Simulation summary

| Formula | Space group | Case | Method | Remark | Substitution energy E_sub [eV] |
|---|---|---|---|---|---|
| triclinic Ge2SnTe4 | P-1, No. 2 | bismuth incorporated on the germanium sublattice (Bi_Ge), 1 out of 10 | HSE06 | doubtful: it includes the strain energy of another functional's geometry | -0.3 |
| cubic MgCeNi4 | F-43m, No. 216 | iron incorporated on the nickel sublattice (Fe_Ni), 1 out of 32 | r²SCAN | - | 0.8 |
| tetragonal YbNi2B2C (ytterbium nickel borocarbide) | I4/mmm, No. 139 | germanium incorporated on the carbon sublattice (Ge_C), 1 out of 5 | PBEsol | - | 2.2 |
| monoclinic SrCa2YPt | P2/m, No. 10 | tungsten incorporated on the strontium sublattice (W_Sr), 1 out of 6 | TM | doubtful: it includes the strain energy of another functional's geometry | 4.5 |
| tetragonal Hf4ZrC4 | I4/m, No. 87 | phosphorus incorporated on the carbon sublattice (P_C), 1 out of 16 | HSE06 | doubtful: it includes the strain energy of another functional's geometry | 0.4 |
| orthorhombic PtSi2 | Pnnm, No. 58 | tin incorporated on the platinum sublattice (Sn_Pt), 1 out of 8 | r2SCAN+rVV10+SOC | - | 2.6 |
| tetragonal BaV2P2 | I4/mmm, No. 139 | sulfur incorporated on the phosphorus sublattice (S_P), 1 out of 10 | PBEsol | - | -0.8 |
| tetragonal SrTaIr2Al | I-4m2, No. 119 | zinc incorporated on the aluminum sublattice (Zn_Al), 1 out of 5 | rMS-RPBEl | doubtful: it includes the strain energy of another functional's geometry | 1.0 |